DFT results

At the r2SCAN+U level, Ag2RuVO6 in R-3 shows a heat of formation of -1.30 eV per atom.